an O dangling bond (backed by one Si) with Cl in place of the O near the interface of SiO2 on Si0.75Ge0.25(110) strained to Si (5.8 Å into the amorphous SiO2 from interface 1) was studied in HSE06 (remark: one site in one model; shallow levels aren't counted), where its defect charge q stable over the whole Si₀.₇₅Ge₀.₂₅ bandgap equals 0.00 e.

Within HISS, N on Si's site with added H near the interface of pseudomorphic Si0.75Ge0.25 on Si(001) (3.1 Å into the Si0.75Ge0.25 from interface 1) (remark: one site in one model; shallow levels aren't counted) is found to have a defect charge q stable over the whole Si₀.₇₅Ge₀.₂₅ bandgap of 0.00 e.